TiSiC2 in P3m1, +1.5% biaxial strain in the (0001) plane, other dimensions held; DFT (PBEsol); softest optical mode frequency at q = 0 (negative if unstable): 203.9 1/cm
Mg2CdZnO4 in P3m1, +4.5% shear strain between [1-100] and [0001]; DFT (PBEsol); softest optical mode frequency at q = 0 (negative if unstable): 55.12 1/cm
CSi$_{2}$N$_{4}$ in P2$_{1}$/m, #11, uniaxial ε_[010] = +2%, ε$_{⊥}$ = 0; MACE-MPA-0 (machine-learned potential); softest optical mode frequency at q = 0 (negative if unstable): -400.2 1/cm
WS3 in Pm-3m, +4.5% biaxial strain in the (001) plane; GFN1-xTB (tight binding); softest optical mode frequency at q = 0 (negative if unstable): -188.2 1/cm
Hf2SnSiO8 in Cmm2; MACE-MPA-0 (machine-learned potential); softest optical mode frequency at q = 0 (negative if unstable): 99.76 1/cm
SnGe$_{3}$ in P$\bar{4}$m2, #115, (100) in-plane biaxial strain of +1%; GFN1-xTB (tight binding); softest optical mode frequency at q = 0 (negative if unstable): 51.34 1/cm
PdPtSi in F$\bar{4}$3m, #216, uniaxial [001] strain of +3%; PET-MAD-S 1.6 (machine-learned potential); softest optical mode frequency at q = 0 (negative if unstable): 146.1 1/cm
ZrTe$_{2}$ in P$\bar{3}$m1, #164, (0001) in-plane biaxial strain of -0.75%; PBE+D3(BJ); softest optical mode frequency at q = 0 (negative if unstable): 100.9 1/cm